At the r2SCAN level, intermetallic Tb4PtGa12 (Im-3m) shows a formation energy of -0.69 eV/atom.
At the r2SCAN level, niobium iron germanide (NbFeGe) (Ima2) (ISPIN = 1) shows a formation energy of -0.17 eV/atom.
At the r²SCAN+rVV10 level, intermetallic Au4HgIn3 (Pmm2) shows a formation energy of -0.19 eV/atom.
At the r²SCAN+U level, vanadium molybdenum oxide (VMo2O6) (P4_2/mnm) shows a formation energy of -2.18 eV/atom.